First-principles data

Compound  Space group  System  Theory  Remark  Result
Rb4KH5  R-3m  (11-20) surface, 4.1 Å film  LDA  -  computed band-gap energy 2.93 eV
Nb₃MoRu₂  -  film, in (010) orientation,, about 13 Å thick ({110} on the underlying cubic axes), with Ni for the outermost Ru  BLYP  -  E_vac − EF 3.24 eV
monoclinic BiSb₃Se₄Te₂  Cm  2D sheet, 3 layers  LDA  doubtful  ionization potential 5.60 eV
(112̄0) hexagonal Hf₄C₂SbAs surface  P6̄m2  5.1 Å film  r²SCAN  -  surface energy 2.03 J m⁻²
A15 Mo₃Pt  -  Pd dopant on a Mo site (Pd_Mo), 2.08% Pd  r²SCAN  doubtful  density of states within about 0.4 eV of the Fermi energy 0.959 states/eV per atom
triclinic ZrSn₃Se₈  P1̄  I dopant on a Se site (I_Se) (site 1 of 4), 1 in 16  r2SCAN+rVV10  -  lattice constant a 3.828 angstrom; unit-cell edge length b 6.716 angstrom; lattice parameter c 13.24 angstrom; ⟨dNN⟩ (dopant site, 3-fold coordination) 3.044 angstrom; volumetric strain based on volume per atom 3.200 %
orthorhombic calcium tin oxide  -  Bi dopant on a Sn site (Bi_Sn), 1 in 8  PBEsol  -  net spin magnetic moment per cell 0.947 μ_B; largest atomic spin magnetic moment 0.136 μ_B
monoclinic Ti₄Ge₂AlPb  P2/m  -  r²SCAN  -  mean atomic volume 18.9 Å³ per atom